Computed values

Within RPBE//r²SCAN+rVV10, the reaction Hf* + 4 F* + 4 Ga(NMe2)3(g) → Hf vacancy + Hf(NMe2)4(g) + 4 GaF(NMe2)2(g) at a top Hf atom (originally bonded to 6 F; already out on the surface, 6.3 Å from its lattice site) on fluorinated monoclinic HfO2(-111) surface at a F coverage of 18.3 nm⁻² (for a reconstructed variant of the surface, lateral cell area 1.31 nm²) (remark: r2SCAN+rVV10 missed its lab check on which materials etch; the surface has many rebuilt forms, and lower ones may exist; the surface is metastable, as it has a lower form) is found to have a ΔE_rxn per atom removed (overall reaction) of 2.47 eV.